DFT results

Within DFT-LDA, Ir5Pt3 (space group P4/mmm) is found to have an atomic volume of 14.2 Å^3/atom.